Calculated properties

Formula  System  Method  Remark  Segregation energy at the most stable site, relative to a substitutional site in bulk TiSi2 (negative = favorable segregation) [eV]
Ru substituting for Ti at the (011) twin boundary in C54 TiSi2  one solute atom per 1.13 nm², with a the shortest axis and c the longest  RPBE  not checked against measurements  0.09